manganese at the Σ9 (221)[1-10] symmetric tilt grain boundary in fcc iridium, lowest-energy site, one solute atom per 0.89 nm²
functional: r2SCAN
distance from the Mn solute to the nearest Ir atom: 2.65 angstrom
q_Bader of the Mn solute: 1.03 e
μ_Hirshfeld(Mn solute): 3.48 Bohr magnetons
Voronoi volume of the Mn solute: 14.2 Å³